r2SCAN+rVV10 gives Nb$_{3}$SeCl$_{7}$ (P3m1) a magnetization M of 0.00 μB/atom.
PBE predicts that the rubidium lutetium bromide RbLu$_{2}$Br$_{7}$ (P2$_{1}$/m) has a magnetization M of 0.00 μB/atom.
PBE predicts that the holmium hafnium tantalum carbide HoHfTa$_{3}$C$_{5}$ (R3m) (remark: 4f moments left out) has a magnetization M of 0.00 μB/atom.
r2SCAN predicts that KP$_{2}$O$_{5}$F (P1) has a magnetization M of 0.00 μB/atom.
r2SCAN predicts that TmMg$_{5}$In$_{3}$ intermetallic (Amm2) (remark: 4f moments left out) has a magnetization M of 0.00 μB/atom.
r2SCAN+rVV10 gives the strontium tin selenide Sr$_{3}$SnSe$_{4}$ (Cmc2$_{1}$) a magnetization M of 0.00 μB/atom.
r2SCAN gives the yttrium tantalum rhenium nitride Y$_{2}$TaReN$_{6}$ (Pmn2$_{1}$) a magnetization M of 0.00 μB/atom.
r2SCAN gives the lutetium zirconium oxide Lu$_{2}$Zr$_{3}$O$_{9}$ (C2) a magnetization M of 0.00 μB/atom.
r2SCAN+U gives the magnesium nickel iron oxide MgNiFeO$_{4}$ (C2/m) (remark: the magnetic order is undecided) a magnetization M of 0.71 μB/atom.
r2SCAN gives HoPtSn intermetallic (P-62m) (remark: 4f moments left out) a magnetization M of 0.00 μB/atom.
r2SCAN gives ScTaCo$_{4}$Sn$_{2}$ intermetallic (P4/mmm) a magnetization M of 0.50 μB/atom.
r2SCAN gives V2SbO6 (P42/mnm) a magnetization M of 0.33 μB/atom.
r2SCAN+rVV10 predicts that Na2US3 (C2/m) (remark: the magnetic order is undecided) has a magnetization M of 0.33 μB/atom.
r2SCAN predicts that LiEu$_{2}$SbO$_{6}$ (R3) has a magnetization M of 1.20 μB/atom.
optB86b-vdW predicts that Bi$_{2}$O$_{2}$(NO$_{3}$)(OH) (Cm) has a magnetization M of 0.00 μB/atom.
r2SCAN+U predicts that CsFe2AsO3(AsO4) (P1) has a magnetization M of 0.00 μB/atom.
r2SCAN predicts that Na3Au(CO3)2 (C2/m) has a magnetization M of 0.00 μB/atom.
PBE gives RbMoF6 (P42/mcm) a magnetization M of 0.00 μB/atom.
PBE predicts that the cesium cobalt bromide Cs$_{3}$CoBr$_{5}$ (I4/mcm) has a magnetization M of 0.00 μB/atom.
r2SCAN gives V$_{5}$Co$_{2}$Ir intermetallic (P-4m2) a magnetization M of 0.00 μB/atom.
Experimentally, Co2NbAl (Fm-3m) has a saturation moment per atom of 0.338 μB (at 4.2 or 5 K). PBE predicts that Heusler Co$_{2}$NbAl has a magnetization M of 0.50 μB/atom.
r2SCAN+rVV10 predicts that SiHF$_{3}$ (Cmc2$_{1}$) has a magnetization M of 0.00 μB/atom.
r2SCAN+U gives Li2CoFe3O6 (C2) a magnetization M of 0.58 μB/atom.
r2SCAN predicts that K$_{2}$SbAs$_{3}$Te$_{2}$ (P-1) has a magnetization M of 0.00 μB/atom.
PBE predicts that ScPd2Ga (Fm-3m) has a magnetization M of 0.00 μB/atom.
r2SCAN predicts that CsBaPtAu intermetallic (F-43m) has a magnetization M of 0.00 μB/atom.
r2SCAN predicts that the sodium yttrium oxide Na$_{5}$YO$_{4}$ (P2$_{1}$2$_{1}$2) has a magnetization M of 0.00 μB/atom.
r2SCAN+rVV10 predicts that TlAsTe$_{2}$ (R-3m) has a magnetization M of 0.00 μB/atom.
HSE06 predicts that Lu2MgO4 (Pbam) has a magnetization M of 0.00 μB/atom.
r2SCAN predicts that the sodium lithium copper bromide Na$_{3}$Li$_{4}$Cu$_{2}$Br$_{11}$ (P-1) (remark: the magnetic order is undecided) has a magnetization M of 0.10 μB/atom.
r2SCAN+rVV10 gives the calcium hafnium oxide Ca$_{2}$HfO$_{4}$ (P2$_{1}$/c) a magnetization M of 0.00 μB/atom.
r2SCAN+rVV10 gives the copper nickel sulfide CuNiS$_{4}$ (P2$_{1}$/c) a magnetization M of 0.00 μB/atom.